Simulation summary

Within WC, fluorite titanium(IV) oxide (remark: doubtful: it includes the strain energy of another functional's geometry) is found to have a total-energy difference E − E_Pbcn of 240.2 meV per atom.

Within PBEsol, Be₄CdS₃Se₂ (R3m) is found to have a harmonic mean of the directional hole effective masses of 0.655 m0, a Hill shear modulus of 43.12 GPa, a Young's modulus E in the Hill approximation of 109.4 GPa, a c11 of 134.0 GPa and a c12 of 46.92 GPa.

Within MACE-MPA-0 (machine-learned potential), ordered W₀.₇₅Mo₀.₂₅O₃ (Pmm2) (-2.4% equibiaxial strain in (001)) is found to have an elastic strain energy of 21.44 meV per atom and an average of the two in-plane principal stresses (tension taken as positive) of -9.683 GPa.

Within PBE, the chromium iron phosphide CrFe₂P (I4̄) is found to have a net magnetic moment μ of 0.71 μ_B/atom.

SnHf₂GeO₈ (Cmmm) was studied in PBEsol, where its incompressibility equals 217 GPa.

PrMnCo (Ima2) was studied in MACE-MPA-0 (machine-learned potential) (remark: doubtful: it relaxed to a cell whose proportions differ from the given one's by over 8%), where its volume per atom equals 17.7 Å^3/atom.

CsGeI₂Br (Pmmm) (uniaxial strain ∥ [100]: +2%) was studied in GW (G0W0@PBE), where its calculated band gap equals 2.45 eV.

Cu2GaScO4 (P-3m1) (+1.8% shear strain between [11-20] and [0001]) was studied in PBEsol, where its calculated band gap equals 1.05 eV.

the V-Zn compound VZn₃ (Pm3̄m) was studied in PET-OMat-S (machine-learned potential), where its lowest q = 0 optical phonon frequency ν_opt (minus sign if imaginary) equals 137.8 1/cm.

Zn₃S₂Se (Imm2) (-2% equibiaxial strain in (010)) was studied in PBEsol, where its elastic strain energy equals 7.351 meV per atom and its average of the two in-plane principal stresses (tension taken as positive) equals -2.784 GPa.

Within r2SCAN, the Mn-Ru-Pt-Ni compound MnRuPt₃Ni₃ (P4mm) (+3% equibiaxial strain in (001)) is found to have a calculated band gap of 0.00 eV.

Zn3SSeTe (P3m1) was studied in PET-OMat-S (machine-learned potential), where its c44 equals 21.86 GPa, its Hill-averaged Poisson ratio equals 0.290, its longitudinal sound speed in the polycrystalline material equals 4.199 km/s, its aggregate shear-wave velocity VS equals 2.283 km/s and its θD^el equals 261.4 K.

Within HSE06@PBE, Bi3SbSeTe5 (Cm) is found to have a calculated band gap of 0.43 eV.

Within SevenNet-l3i5 (machine-learned potential), InGaNSb (R3m) (+1.6% biaxial strain in the (10-10) plane) is found to have an elastic strain energy of 2.449 meV per atom and an average of the two in-plane principal stresses (tension taken as positive) of 1.060 GPa.

Within SevenNet-l3i5 (machine-learned potential), beta-lutetium disilicate (biaxially strained by +3% in the (001) plane, cell otherwise fixed) is found to have an elastic strain energy of 23.38 meV per atom and an average of the two in-plane principal stresses (tension taken as positive) of 9.209 GPa.

the Mg-Sc-Ta compound Mg₂ScTa (Pmm2) (+0.8% equibiaxial strain in (001)) was studied in PBEsol, where its a equals 2.925 Å, its unit cell dimension b equals 5.317 Å, its lattice parameter c equals 5.213 Å, its crystallographic density Dx equals 5.622 g cm⁻³, its nearest-neighbor distance averaged over all atoms equals 2.918 Å and its shortest Sc–X distance (X in the first shell) equals 2.925 Å.

ordered Sn₀.₃Si₀.₂Ge₀.₅ (R3m) (+1.6% strain along the [0001] axis, no transverse cell relaxation) was studied in revPBE+D3(BJ), where its calculated band gap equals 0.00 eV.

Cu₂Ag₂PF (P4mm) (at a pressure of 10 GPa) was studied in optB88-vdW, where its DOS near EF (about ±0.2 eV) equals 0.219 states/eV per atom.

ordered SnS₀.₅Se₁.₅ (P3̄m1) (+3% equibiaxial strain in (0001)) was studied in PBE+D3(BJ), where its perpendicular strain ε⊥ along the (0001) normal equals -3.702 %.

Mn₂SeO₄ (Fddd) was studied in r2SCAN, where its net magnetic moment μ equals 0.00 μ_B/atom.

Within PBE, the vanadium platinum silicide VPtSi (F4̄3m) is found to have a DOS near EF (about ±0.2 eV) of 0.762 states/eV per atom, an average vF of 1.698 10⁵ m/s, a spin polarisation of the electronic states near the Fermi level of 96.65 % and a maximum local spin moment of 0.939 μB.

Within HSE06@PBE, Al₂Ga₂PAs₃ (Cm) is found to have a calculated band gap of 1.61 eV.

As measured, CsCuCl3 (hexagonal, P6122) at ambient pressure has an ordered moment of 0.58 μB (for Cu, 4.2 K). Within PBE, high-temperature hexagonal caesium copper trichloride (at a pressure of 0.5 GPa) is found to have a DOS near EF (about ±0.2 eV) of 0.789 states/eV per atom, a spin polarisation of the electronic states near the Fermi level of -97.82 % and a maximum local spin moment of 0.530 μB.

Within GFN1-xTB (tight binding), SnSi7 (P-43m) (+0.5% biaxial strain in the (001) plane) is found to have an elastic strain energy of 0.425 meV per atom and an average of the two in-plane principal stresses (tension taken as positive) of 0.587 GPa.